DFT (PBE) gives AgAsCa (space group No. 189) (+1.6% biaxial (0001) strain at constant perpendicular cell length) an E(ε) − E(0) of 4.570 meV/atom and an average in-plane normal stress (+ tensile, − compressive) of 2.080 GPa.